Computed values

PBEsol (partly with r2SCAN force constants) + T-matrix and Boltzmann transport gives Mg incorporated on the C sublattice in 4H-silicon carbide (4H polytype, quasi-cubic (k) C site, neutral, Mg relaxed off the site, like an interstitial beside a vacancy, 1e20 defects/cm³) (remark: the same calculation in r2SCAN missed its lab check; from a small supercell, whose images affect the defect strongly) a κ$_{L}$ (⊥ c, 300 K) of 148 W m⁻¹ K⁻¹ and a phonon thermal conductivity parallel to the c-axis at T = 300 K of 137 W m⁻¹ K⁻¹. PBEsol (partly with r2SCAN force constants) + T-matrix and Boltzmann transport predicts that Ti incorporated on the Ga sublattice in indium gallium zinc oxide in R3m, No. 160 (ordered model, charge +1, no free-carrier scattering, 1e20 defects/cm³, averaged over directions) (remark: the same calculation in r2SCAN missed its lab check on dopants that give free carriers; the real, disordered material conducts heat much less well) has a κ$_{lat}$ at 300 K with the defects modeled as pure mass disorder of 23.0 W m⁻¹ K⁻¹. r2SCAN + T-matrix and Boltzmann transport predicts that As on N's site in wurtzite AlN in P63mc (charge +2, 2 unpaired electrons, no free-carrier scattering, averaged over directions) (remark: this method missed its lab check on dopants that give free carriers; the defect's scattering is probably a little low; leaves out scattering by the defect's spin or reorientation; rough, as its electronic state depends on the k-points) has a lattice heat conductivity for 1 × 10¹⁷ defects per cubic centimetre at 300 K of 340 W m⁻¹ K⁻¹, a phonon thermal conductivity at 300 K and a defect density of 1 × 10¹⁸ cm⁻³ of 314 W m⁻¹ K⁻¹, a κ$_{lat}$(300 K) at a defect concentration of 1×10¹⁹ cm⁻³ of 220 W m⁻¹ K⁻¹ and a lattice thermal conductivity at 300 K for a defect concentration of 1 × 10²⁰ cm⁻³ of 84.9 W m⁻¹ K⁻¹. r2SCAN + T-matrix and Boltzmann transport predicts that Cu on C's site in C in Fd-3m (charge -1, 2 unpaired electrons, no free-carrier scattering, 1e20 defects/cm³) (remark: this method missed its lab check on dopants that give free carriers; leaves out scattering by the defect's spin or reorientation; rough, as its spin state depends on the k-points) has a lattice contribution to thermal conductivity at 300 K including boundary scattering with L$_{b}$ = 20 nm of 59.3 W m⁻¹ K⁻¹, a lattice contribution to thermal conductivity at 300 K including boundary scattering with L$_{b}$ = 100 nm of 145 W m⁻¹ K⁻¹ and a lattice contribution to thermal conductivity at 300 K including boundary scattering with L$_{b}$ = 1000 nm of 244 W m⁻¹ K⁻¹. HSE06 (partly with r2SCAN force constants) + T-matrix and Boltzmann transport predicts that interstitial O in β-silicon nitride in P6$_{3}$/m, No. 176 (neutral, 1e20 defects/cm³) (remark: the same calculation in r2SCAN missed its lab check; this method makes the pure crystal's conductivity far too high) has a κ$_{L}$ (⊥ c, 300 K) of 101 W m⁻¹ K⁻¹ and a phonon thermal conductivity parallel to the c-axis at T = 300 K of 201 W m⁻¹ K⁻¹. r2SCAN + T-matrix and Boltzmann transport predicts that Mg incorporated on the B sublattice in boron nitride in F-43m, No. 216 (charge -1, no free-carrier scattering, 1e20 defects/cm³) (remark: this method missed its lab check on dopants that give free carriers; the defect's scattering is probably a little low) has a lattice thermal conductivity at 300 K with defect scattering from force-constant changes only of 423 W m⁻¹ K⁻¹.